Calculated properties

amorphous oxide with a metal composition of In:Ga:Zn = 1:4:1, O atom (of those within 4 Å) whose 1s level changes most at an O vacancy (charge +2) | r²SCAN ΔSCF (remark: not checked against measurements; a learned potential made the glass; without the cell's charged background, about 0.2 eV higher per unit of positive charge; most sites include a lasting rearrangement of the glass) | mean core-level binding-energy shift ΔE_B of O 1s (3 sites bonded to 2 In and 2 Ga, zero at the O average of the defect-free film): 0.28 eV | mean core-level binding-energy shift ΔE_B of O 1s (5 sites bonded to 1 In and 2 Ga, zero at the O average of the defect-free film): -0.11 eV | mean O 1s core-level binding-energy shift over the 3 sites bonded to 1 In, 1 Ga and 1 Zn (relative to the O mean in the defect-free film): -0.21 eV
cubic BN, point defect Ni_B, charge +1, spin 1, about Cs symmetry, nucleus: N with 3 B at 1.55 to 1.56 Å and 1 Ni at 1.77 Å, 1.77 Å from the atom with the most spin | HSE | ¹⁴N HFC principal value A_ii (lowest in magnitude): 4.26 MHz | nitrogen-14 hyperfine interaction tensor eigenvalue with the middle absolute value: 4.35 MHz | ¹⁴N HFC tensor principal value of greatest magnitude: -5.91 MHz | core spin-polarisation contribution to the ¹⁴N Fermi contact term: 2.69 MHz